First-principles data

We ran DFT-PBE on ZrPdSi2 in No. 31 (under uniaxial strain of +2% in the [001] direction) and found that its computed band gap is 0.00 eV.
When unstrained BaTiO3 (tetragonal, P4mm) is measured, the band gap is 3.3 eV. When tetragonal barium titanium oxide in No. 99 (biaxially strained by -1.5% in the (100) plane) is calculated with HSEsol, the computed band gap is 3.26 eV.